Computed values

| Formula | System | Functional | Remark | Electric quadrupole interaction constant C_Q(⁶⁷Zn) [MHz] | Electric field gradient asymmetry parameter |
|---|---|---|---|---|---|
| amorphous InGaZnO4 cooled from the melt at 270 K/ps | Zn atom (bonded to 4 O at 1.88 to 2.19 Å), defect-free, melt-quenched sample 3 | r2SCAN | such values missed their lab check; a learned potential made the glass | -23.1 | 0.88 |